Relaxed structures from a DFT study of these cases:
- atomic S on the Al-terminated Al3Ta(110) surface; 1.4 S atoms/nm²
- subsurface interstitial S under the Al-terminated Al3Ta(110) surface; 1.4 S atoms/nm²
- inward diffusion of S at the Al-terminated Al3Ta(110) surface; 1.4 S atoms/nm²
- outward diffusion of S at the Al-terminated Al3Ta(110) surface; 1.4 S atoms/nm²
- the transition state for diffusion of S into the Al-terminated Al3Ta(110) surface; 1.4 S atoms/nm²

They can include metastable forms, forms that only their symmetry keeps from distorting, and reference structures, such as a clean host or a free molecule. Many lattices were held, and may come from another functional. Learned potentials proposed many of the starting structures, and made any amorphous part.

A slab (42 Al, 1 S and 12 Ta atoms), relaxed in rev-vdW-DF2 with the first 18 atoms held:
55
Lattice="8.5481 0 0 -4.2741 8.1571 0 0 0 24.4" pbc="T T F"
Al 2.137 1.359 5.5
Al 6.411 1.359 5.5
Al -2.137 4.079 5.5
Al 2.137 4.079 5.5
Al -2.137 6.798 5.5
Al 2.137 6.798 5.5
Ta 0 0 6.859
Al 4.274 0 6.859
Al 0 2.719 6.859
Ta 4.274 2.719 6.859
Ta 0 5.438 6.859
Al 4.274 5.438 6.859
Al 2.137 1.359 8.219
Al 6.411 1.359 8.219
Al -2.137 4.079 8.219
Al 2.137 4.079 8.219
Al -2.137 6.798 8.219
Al 2.137 6.798 8.219
Al 0.001 0.001 9.589
Ta 4.274 0 9.606
Ta 0 2.719 9.611
Al 4.279 2.719 9.591
Al 0.001 5.437 9.589
Ta 4.275 5.438 9.606
Al 2.134 1.361 10.943
Al 2.134 4.077 10.943
Al -2.135 6.796 10.94
Al 2.138 6.798 10.94
Al 6.414 1.359 10.952
Al -2.134 4.077 10.953
Ta 0.002 0.004 12.309
Al 4.275 0.001 12.304
Al -0.001 2.719 12.329
Ta 4.28 2.719 12.312
Ta 0.002 5.434 12.309
Al 4.275 5.437 12.304
Al 2.131 1.363 13.64
Al 2.13 4.075 13.64
Al -2.144 6.79 13.636
Al 2.13 6.803 13.636
Al 6.424 1.367 13.68
Al -2.125 4.07 13.681
Ta 4.266 0.01 14.997
Ta 4.266 5.427 14.997
Ta 0.007 2.719 15.093
Al 4.284 2.719 15.17
Al -0.014 5.454 15.218
Al 4.26 8.14 15.217
Al 6.327 1.198 16.342
Al 2.156 1.359 16.283
Al 2.157 4.078 16.284
Al -2.22 4.239 16.342
Al 2.146 6.739 16.272
Al -2.128 6.855 16.272
S -1.142 2.718 17.597

A slab (42 Al, 1 S and 12 Ta atoms), relaxed in rev-vdW-DF2 with the first 18 atoms held:
55
Lattice="8.5481 0 0 -4.2741 8.1571 0 0 0 24.4" pbc="T T F"
Al 2.137 1.359 5.5
Al 6.411 1.359 5.5
Al -2.137 4.079 5.5
Al 2.137 4.079 5.5
Al -2.137 6.798 5.5
Al 2.137 6.798 5.5
Ta 0 0 6.859
Al 4.274 0 6.859
Al 0 2.719 6.859
Ta 4.274 2.719 6.859
Ta 0 5.438 6.859
Al 4.274 5.438 6.859
Al 2.137 1.359 8.219
Al 6.411 1.359 8.219
Al -2.137 4.079 8.219
Al 2.137 4.079 8.219
Al -2.137 6.798 8.219
Al 2.137 6.798 8.219
Ta 0 2.717 9.605
Al 4.274 2.719 9.583
Al -0.001 5.439 9.593
Ta 4.274 5.438 9.605
Ta 0 8.156 9.612
Al 4.274 8.154 9.59
Al 2.142 1.359 10.931
Al 6.407 1.359 10.931
Al 2.14 4.081 10.942
Al 6.408 4.08 10.943
Al -2.136 6.797 10.957
Al 2.136 6.796 10.956
Ta 0.001 0.005 12.318
Al 4.274 -0.001 12.334
Al 0 2.726 12.298
Ta 4.275 2.711 12.291
Ta 0 5.447 12.322
Al 4.275 5.438 12.324
Al 2.146 1.372 13.614
Al 6.402 1.372 13.615
Al 2.157 4.082 13.643
Al 6.393 4.082 13.645
Al -2.154 6.808 13.691
Al 2.156 6.808 13.688
Ta 0.002 2.715 14.985
Ta 4.274 5.433 15.032
Ta 4.274 0.029 15.064
Al -0.003 0.057 15.158
Al 4.277 2.764 15.24
Al 0.001 5.401 15.198
Al 2.167 1.407 16.258
Al 6.386 1.406 16.259
Al -2.091 4.067 16.304
Al 2.095 4.068 16.301
Al -2.037 6.744 16.393
Al 2.049 6.745 16.382
S 4.287 6.976 17.269

A slab (42 Al, 1 S and 12 Ta atoms), relaxed in rev-vdW-DF2 with the first 18 atoms held:
55
Lattice="8.5481 0 0 -4.2741 8.1571 0 0 0 24.4" pbc="T T F"
Al 2.137 1.359 5.5
Al 6.411 1.359 5.5
Al -2.137 4.079 5.5
Al 2.137 4.079 5.5
Al -2.137 6.798 5.5
Al 2.137 6.798 5.5
Ta 0 0 6.859
Al 4.274 0 6.859
Al 0 2.719 6.859
Ta 4.274 2.719 6.859
Ta 0 5.438 6.859
Al 4.274 5.438 6.859
Al 2.137 1.359 8.219
Al 6.411 1.359 8.219
Al -2.137 4.079 8.219
Al 2.137 4.079 8.219
Al -2.137 6.798 8.219
Al 2.137 6.798 8.219
Al 4.532 2.813 9.543
Ta 0.062 8.067 9.531
Ta -0.067 2.774 9.617
Al 0.01 5.432 9.626
Al 4.149 8.131 9.573
Ta 4.266 5.444 9.662
Al 1.493 1.353 10.975
Al 6.462 1.424 11.041
Al 2.132 4.136 11.025
Al -2.152 6.823 10.978
Al 2.137 6.811 10.998
S 3.569 1.48 11.09
Al -2.146 4.153 11.066
Ta 0.01 5.543 12.387
Al 4.299 5.554 12.416
Al 4.61 0.03 12.502
Ta 8.492 0.055 12.461
Al -0.051 2.842 12.471
Ta 4.386 2.941 12.689
Al -2.093 6.954 13.715
Al 2.132 1.484 13.806
Al 6.455 1.499 13.843
Al -2.07 4.25 13.817
Al 2.129 4.165 13.765
Al 2.185 6.848 13.83
Ta 4.295 0.14 15.156
Ta 0.02 2.841 15.196
Ta 4.301 5.551 15.152
Al 0.024 0.112 15.413
Al 0.03 5.573 15.362
Al 4.304 2.848 15.518
Al 2.151 1.481 16.445
Al 2.149 4.213 16.43
Al -2.11 6.92 16.382
Al 6.45 1.472 16.474
Al -2.096 4.211 16.452
Al 2.16 6.92 16.459

A slab (42 Al, 1 S and 12 Ta atoms), relaxed in rev-vdW-DF2 with the first 18 atoms held:
55
Lattice="8.5481 0 0 -4.2741 8.1571 0 0 0 24.4" pbc="T T F"
Al 2.137 1.359 5.5
Al 6.411 1.359 5.5
Al -2.137 4.079 5.5
Al 2.137 4.079 5.5
Al -2.137 6.798 5.5
Al 2.137 6.798 5.5
Ta 0 0 6.859
Al 4.274 0 6.859
Al 0 2.719 6.859
Ta 4.274 2.719 6.859
Ta 0 5.438 6.859
Al 4.274 5.438 6.859
Al 2.137 1.359 8.219
Al 6.411 1.359 8.219
Al -2.137 4.079 8.219
Al 2.137 4.079 8.219
Al -2.137 6.798 8.219
Al 2.137 6.798 8.219
Al 0.005 -0.001 9.61
Ta 4.272 0.003 9.611
Ta 0 2.717 9.61
Al 4.269 2.722 9.59
Al -0.001 5.437 9.586
Ta 4.274 5.438 9.622
Al 2.13 1.362 10.936
Al 6.417 1.356 10.907
Al 2.146 4.09 10.94
Al -2.152 6.782 10.943
Al -2.132 4.069 10.951
Al 2.135 6.805 10.952
Ta 4.331 2.665 12.333
Al 0.074 2.764 12.284
Ta -0.002 5.436 12.316
Al 4.271 5.445 12.327
Al -0.096 8.106 12.27
Ta 8.485 0.056 12.38
S 6.43 1.336 13.618
Al 2.125 1.353 13.683
Al -2.147 4.131 13.666
Al 2.137 4.073 13.661
Al 2.135 6.745 13.659
Al -2.161 6.81 13.67
Ta 4.325 0.048 14.932
Ta -0.054 2.665 14.951
Ta 4.261 5.457 15.015
Al 4.207 2.761 15.055
Al -0.007 5.441 15.227
Al -4.246 8.13 15.396
Al 6.382 1.389 16.333
Al -2.099 6.805 16.327
Al 2.113 6.794 16.322
Al 2.153 1.37 16.371
Al 2.09 4.067 16.365
Al 6.411 4.078 16.359
Al 4.247 2.825 17.723

A slab (42 Al, 1 S and 12 Ta atoms), relaxed in rev-vdW-DF2 with the first 18 atoms held:
55
Lattice="8.5481 0 0 -4.2741 8.1571 0 0 0 24.4" pbc="T T F"
Al 2.137 1.359 5.5
Al 6.411 1.359 5.5
Al -2.137 4.079 5.5
Al 2.137 4.079 5.5
Al -2.137 6.798 5.5
Al 2.137 6.798 5.5
Ta 0 0 6.859
Al 4.274 0 6.859
Al 0 2.719 6.859
Ta 4.274 2.719 6.859
Ta 0 5.438 6.859
Al 4.274 5.438 6.859
Al 2.137 1.359 8.219
Al 6.411 1.359 8.219
Al -2.137 4.079 8.219
Al 2.137 4.079 8.219
Al -2.137 6.798 8.219
Al 2.137 6.798 8.219
Ta -0.017 2.717 9.622
Al 4.398 2.73 9.602
Al 0.14 5.421 9.599
Ta 4.255 5.435 9.62
Al -4.253 8.155 9.585
Ta -0.07 8.153 9.731
Al 2.178 1.836 10.734
Al -2.085 6.296 10.706
Al 6.446 1.32 11.005
Al 2.175 6.833 11.011
Al 6.458 3.882 11.057
Al 2.185 4.263 11.053
S -1.895 8.131 11.816
Ta 8.525 0.007 12.355
Al 0.106 2.725 12.385
Ta 4.333 2.756 12.385
Ta 0.062 5.403 12.382
Al 4.379 5.438 12.381
Al 4.593 0.005 12.538
Al -2.074 4.069 13.737
Al 2.199 4.102 13.736
Al 6.529 1.393 13.777
Al 2.254 6.776 13.778
Al 2.291 1.443 13.891
Al -1.978 6.727 13.9
Ta 0.099 2.723 15.111
Ta 4.374 5.448 15.107
Ta 4.375 0.007 15.188
Al 0.111 0.006 15.316
Al 4.392 2.731 15.395
Al 0.12 5.439 15.396
Al 6.531 1.368 16.423
Al -2.025 4.101 16.396
Al 2.249 4.07 16.397
Al 2.258 6.802 16.424
Al 2.208 1.368 16.494
Al -2.065 6.8 16.5

A slab (42 Al, 1 S and 12 Ta atoms), relaxed in rev-vdW-DF2 with the first 18 atoms held:
55
Lattice="8.5481 0 0 -4.2741 8.1571 0 0 0 24.4" pbc="T T F"
Al 2.137 1.359 5.5
Al 6.411 1.359 5.5
Al -2.137 4.079 5.5
Al 2.137 4.079 5.5
Al -2.137 6.798 5.5
Al 2.137 6.798 5.5
Ta 0 0 6.859
Al 4.274 0 6.859
Al 0 2.719 6.859
Ta 4.274 2.719 6.859
Ta 0 5.438 6.859
Al 4.274 5.438 6.859
Al 2.137 1.359 8.219
Al 6.411 1.359 8.219
Al -2.137 4.079 8.219
Al 2.137 4.079 8.219
Al -2.137 6.798 8.219
Al 2.137 6.798 8.219
Al 0 0 9.585
Ta 4.274 0.006 9.617
Ta 0 2.719 9.603
Al 4.274 2.719 9.57
Al 0 5.438 9.585
Ta 4.274 5.431 9.617
Al 2.135 1.36 10.94
Al 6.413 1.36 10.94
Al -2.136 4.076 10.94
Al 2.136 4.077 10.94
Al -2.137 6.797 10.954
Al 2.137 6.797 10.955
Al 0 2.718 12.298
Ta 4.274 2.718 12.335
Ta 0 5.448 12.305
Al 4.274 5.443 12.334
Ta 4.274 8.144 12.304
Al -0.001 8.15 12.334
Al 2.068 1.341 13.648
Al 6.479 1.342 13.649
Al -2.069 4.093 13.648
Al 2.067 4.093 13.648
Al -2.137 6.796 13.674
Al 2.136 6.796 13.674
S 4.267 2.716 14.805
Ta 4.274 0.162 15.03
Ta 0 2.717 14.974
Ta 4.274 5.27 15.03
Al -0.001 5.512 15.221
Al 4.273 8.079 15.221
Al -2.138 6.795 16.342
Al 2.137 6.796 16.342
Al 2.001 1.36 16.374
Al 6.546 1.36 16.374
Al -2.003 4.073 16.372
Al 2.002 4.073 16.373
Al 4.275 2.717 17.237

A slab (42 Al, 1 S and 12 Ta atoms), relaxed in rev-vdW-DF2 with the first 18 atoms held:
55
Lattice="8.5481 0 0 -4.2741 8.1571 0 0 0 24.4" pbc="T T F"
Al 2.137 1.359 5.5
Al 6.411 1.359 5.5
Al -2.137 4.079 5.5
Al 2.137 4.079 5.5
Al -2.137 6.798 5.5
Al 2.137 6.798 5.5
Ta 0 0 6.859
Al 4.274 0 6.859
Al 0 2.719 6.859
Ta 4.274 2.719 6.859
Ta 0 5.438 6.859
Al 4.274 5.438 6.859
Al 2.137 1.359 8.219
Al 6.411 1.359 8.219
Al -2.137 4.079 8.219
Al 2.137 4.079 8.219
Al -2.137 6.798 8.219
Al 2.137 6.798 8.219
Al 8.505 0.006 9.591
Ta -0.001 2.725 9.628
Al 4.231 2.713 9.591
Ta 4.298 5.438 9.642
Ta -0.001 8.151 9.627
Al 0.02 5.438 9.667
Al 6.356 3.994 10.9
Al 2.13 4.071 10.931
Al 2.13 6.805 10.931
Al -2.192 6.882 10.9
Al 6.41 1.348 10.963
Al 2.136 1.371 10.963
Ta 4.266 2.742 12.339
Al 0.019 2.774 12.343
Al 0.019 8.101 12.343
Ta 4.266 8.133 12.339
S -0.944 5.438 12.442
Al 4.224 5.438 12.359
Al 6.425 1.339 13.675
Al 2.15 1.379 13.675
Al 2.149 4.044 13.686
Al 2.149 6.832 13.686
Al 6.269 3.946 13.807
Al -2.279 6.929 13.808
Ta -0.01 5.437 14.748
Ta 4.267 0.069 15.049
Ta -0.007 2.649 15.049
Ta 4.237 5.437 15.078
Al 4.216 2.731 15.358
Al 4.216 8.144 15.358
Al 2.107 1.34 16.337
Al 6.382 1.377 16.337
Al -2.072 4.115 16.439
Al 2.041 4.102 16.398
Al -2.071 6.76 16.44
Al 2.04 6.772 16.398
Al -0.016 5.436 17.697

A slab (42 Al, 1 S and 12 Ta atoms), relaxed in rev-vdW-DF2 with the first 18 atoms held:
55
Lattice="8.5481 0 0 -4.2741 8.1571 0 0 0 24.4" pbc="T T F"
Al 2.137 1.359 5.5
Al 6.411 1.359 5.5
Al -2.137 4.079 5.5
Al 2.137 4.079 5.5
Al -2.137 6.798 5.5
Al 2.137 6.798 5.5
Ta 0 0 6.859
Al 4.274 0 6.859
Al 0 2.719 6.859
Ta 4.274 2.719 6.859
Ta 0 5.438 6.859
Al 4.274 5.438 6.859
Al 2.137 1.359 8.219
Al 6.411 1.359 8.219
Al -2.137 4.079 8.219
Al 2.137 4.079 8.219
Al -2.137 6.798 8.219
Al 2.137 6.798 8.219
Al 8.505 0.018 9.596
Ta -0.004 2.727 9.638
Al 4.231 2.701 9.596
Al 0.012 5.438 9.587
Ta 4.296 5.438 9.613
Ta -0.004 8.149 9.638
Al 2.184 4.05 10.946
Al 6.363 4 10.858
Al 2.184 6.826 10.945
Al -2.185 6.876 10.857
Al 2.139 1.368 10.983
Al 6.413 1.351 10.983
Ta 0.261 5.438 12.273
Ta 0.001 0.038 12.362
Al -0.041 2.723 12.388
Ta 4.275 2.682 12.362
Al 4.158 5.438 12.376
Al -0.04 8.153 12.388
S -1.983 5.441 12.794
Al 6.428 1.233 13.677
Al 2.154 1.487 13.676
Al 2.144 4.09 13.739
Al 2.143 6.786 13.738
Al 6.191 3.691 14.118
Al -2.359 7.187 14.121
Ta 4.261 0.025 15.12
Ta -0.014 2.696 15.12
Ta 4.18 5.439 15.206
Al -0.05 5.439 15.298
Al 8.411 0.005 15.474
Al 4.138 2.716 15.473
Al 2.063 1.295 16.368
Al 6.336 1.426 16.369
Al 2.06 4.074 16.403
Al 2.059 6.803 16.402
Al -2.12 4.125 16.626
Al -2.12 6.752 16.627
